First-principles data

formula & system & theory & remark & result \\
\hline
amorphous SiO2 with 4.1 OH per nm² & etch step (*O)3SiCl + HF(g) → (*O)2SiClF + *OH (HF breaking the Si-O back bond), at the Si that starts bonded to O at 1.61, O at 1.63, O at 1.64 and Cl at 2.01 Å, whose 1.64 Å bond breaks, 1.45 nm² cell & HSE06-D3(BJ)//r2SCAN+rVV10 & one patch of a glass that a learned potential made; one site of one small amorphous model; the surface is metastable, as it has a lower form & calculated energy gap E$_g$ of the thin slab with its surface states prior to the reaction 7.06 eV; pre-reaction highest occupied energy level of the slab with respect to vacuum -8.64 eV; lowest unoccupied level of the slab relative to the vacuum level before reaction -1.58 eV; calculated electronic band gap of the thin slab in the transition structure, with surface states included 7.22 eV; calculated band gap of the thin slab with adsorbed products, including surface states 7.50 eV \\
H-terminated Si(100)-(2×1) (one H per dimer atom) & etch step (*Si)2(*SiH)SiF + HF(g) + H2O(g) → (*Si)(*SiH)SiF2 + *SiH + H2O(g) (HF breaking the Si-Si back bond, with H2O as the proton's relay; biaxially strained by +2%), 1.23 nm² surface cell & HSE06-D3(BJ)//r2SCAN+rVV10 & its k-points omit Γ, so the gap may be too wide & calculated energy gap E$_g$ of the thin slab with its surface states prior to the reaction 2.05 eV; pre-reaction highest occupied energy level of the slab with respect to vacuum -5.87 eV; lowest unoccupied level of the slab relative to the vacuum level before reaction -3.83 eV; calculated E$_g$ (thin slab with surface states, after the step, any gaseous product desorbed) 2.17 eV; slab HOMO energy vs. vacuum after reaction, with any gas-phase product removed -6.02 eV; lowest unoccupied energy level of the slab relative to vacuum after the reaction step and removal of any gaseous product -3.85 eV \\